## MnCo2 (space group P-3m1)
r²SCAN results
electronic DOS at the Fermi energy: 0.59 per eV per atom

## RbBa2CrCl8 (space group P-1)
r²SCAN+U+rVV10 results
energy offset ΔE to the next same-spin valence band: 0.00 eV

## SrNi2Sn2O7 (space group I4/mmm)
r²SCAN+U results
band-gap shift per unit pressure: 58.0 meV/GPa
calculated volumetric deformation potential of the energy gap: -9.69 eV
calculated V(∂Eg^dir/∂V): -9.69 eV
d ln M/d ln V: 0.08
B: 167 GPa

## NbMo3 (space group P4/mmm)
r²SCAN results
formation enthalpy: -0.09 eV per atom